Calculated properties

* La4Ni2Zn2BC (space group I4/mmm, no. 139): PBEsol (remark: doubtful: the cell and its end members may not have kept one structure) energy relative to the composition-weighted average of La2NiZnC and La2NiZnB in their P4/mmm forms -9.458 meV atom⁻¹